Computed values

Ba2O7Sn2Sr (space group I4/mmm), at 10 GPa by DFT (r2SCAN) (remark: doubtful) -> mh* (harmonic average over directions) 2.451 m₀
MgCdSi2As4 (space group I-4) by PBEsol+D3 -> mh* (harmonic average over directions) 0.211 m₀, G_Hill 29.40 GPa, Young's modulus E in the Hill approximation 77.50 GPa, elastic constant C11 106.2 GPa, elastic constant C12 52.67 GPa
wolframite-type zinc tungstate, +2% (010) biaxial strain by DFT (PBEsol) (remark: doubtful) -> mh* (harmonic average over directions) 1.425 m₀
Ag4Te4Zr (space group I-42m) by DFT (PBEsol) -> mh* (harmonic average over directions) 0.748 m₀
BiGaO8Ta2 (space group Cm) by DFT (r2SCAN) -> mh* (harmonic average over directions) 1.422 m₀
As2O8PbTi (space group C2/m), +3% (010) biaxial strain by MGGAC (remark: doubtful) -> mh* (harmonic average over directions) 2.381 m₀
C26H26Br2N2O3 (space group P-1) by r²SCAN+D3(BJ) (remark: doubtful) -> mh* (harmonic average over directions) 2.501 m₀
PbPtO3 (space group Cmcm) by GLLB-SC -> mh* (harmonic average over directions) 0.895 m₀
delafossite CuO2Sc (space group R-3m), +4.5% (0001) biaxial strain by hybrid DFT (HSE06) (remark: doubtful) -> mh* (harmonic average over directions) 3.156 m₀
Al2HfN4Zn (space group I-42m) by DFT (PBEsol) (remark: doubtful) -> mh* (harmonic average over directions) 2.070 m₀
Ca3MgMo4O16 (space group C2), +1.5% shear deformation between [001] and [010] by DFT (r2SCAN) (remark: doubtful) -> mh* (harmonic average over directions) 4.283 m₀
C10H4P2S2 (space group P21/c) by rVV10 -> mh* (harmonic average over directions) 1.363 m₀
Cl8Cs2Hg2Pd (space group C2/m), lattice parameters set to Rb2PdHg2Cl8 values by hybrid DFT (HSE06) (remark: doubtful) -> mh* (harmonic average over directions) 3.610 m₀
GeInS3 (space group C2/m), at 1.5 GPa by r²SCAN+D3(BJ) (remark: doubtful) -> mh* (harmonic average over directions) 0.773 m₀
SrTe6Zn5 (space group C2/m) by DFT (PBEsol) (remark: doubtful: the gap is so narrow that the bands may be inverted) -> mh* (harmonic average over directions) 0.351 m₀
C6H4ClNO (space group P21), at 1 GPa by rVV10 (remark: doubtful) -> mh* (harmonic average over directions) 4.285 m₀
BBe2F2KO3 (space group R32) by DFT (r2SCAN) (remark: doubtful) -> mh* (harmonic average over directions) 2.597 m₀
Br6GeSbTl (space group P312) by SCAN+rVV10 -> mh* (harmonic average over directions) 0.527 m₀
SnO (tin monoxide) (space group I4/m) by rev-vdW-DF2 -> mh* (harmonic average over directions) 1.009 m₀
AuIn3O6 (space group P-1), at 2 GPa by DFT (r2SCAN) -> mh* (harmonic average over directions) 1.198 m₀, median ħω of optical transitions 6.490 eV
CuGaSiTe4 (space group I-4) by WC -> mh* (harmonic average over directions) 0.247 m₀
Ca8Te3SeF8 (space group C2/m), on the lattice of Ca8Te3SeH8 by DFT (PBEsol) (remark: doubtful) -> mh* (harmonic average over directions) 0.509 m₀
GaInNa2Se4 (space group I-4) by OFR2 -> mh* (harmonic average over directions) 0.534 m₀
Br4CN2S3 (space group Pna21) by TASK (remark: doubtful) -> mh* (harmonic average over directions) 3.308 m₀
BeCdSe3Zn (space group Imm2) by HLE17 -> mh* (harmonic average over directions) 0.423 m₀
thiourea (CH4N2S) (space group Pnma), at 6 GPa by vdW-DF (remark: doubtful) -> mh* (harmonic average over directions) 1.034 m₀
β-NaFeO2-type zinc germanium nitride by DFT (PBEsol) -> mh* (harmonic average over directions) 0.496 m₀
AsAu3Se3 (space group R3c) by DFT (r2SCAN) -> mh* (harmonic average over directions) 1.086 m₀
LiC2S2 (space group C2/m) by DFT (PBEsol) -> mh* (harmonic average over directions) 0.716 m₀, G_Hill 6.44 GPa, Young's modulus E in the Hill approximation 17.38 GPa, VRH Poisson's ratio 0.349, polycrystalline longitudinal sound velocity 3.969 km s⁻¹
As3Ga4In3P4 (space group R3m) by DFT (r2SCAN) -> mh* (harmonic average over directions) 0.195 m₀
ZnCN2 (zinc cyanamide) (space group P63/mmc) by DFT (PBEsol) (remark: doubtful) -> mh* (harmonic average over directions) 1.111 m₀
AcBiK2S4 (space group P2/m), lattice parameters set to K2AcBiSe4 values by r²SCAN-L (remark: doubtful) -> mh* (harmonic average over directions) 1.211 m₀